First-principles data

| Formula | Case | Method | Remark | C_Q (e²qQ/h) of ¹¹⁵In [MHz] |
|---|---|---|---|---|
| amorphous phase of In-Ga-Zn-O with 5:1:6 cation stoichiometry | In atom (bonded to 5 O; to 6 O without the defect; 3.44 Å from the defect) at an O vacancy (charge +2; the missing O was bonded to 1 In, 1 Ga and 1 Zn; nearest metals Zn at 2.4 Å, Ga at 2.7 Å, In at 2.8 Å, Zn at 3.2 Å and Zn at 3.3 Å) | LAK on r2SCAN geometries | such values missed their lab check, which had only other elements; a learned potential made the glass; the sign means little, as η is near 1 | -201 |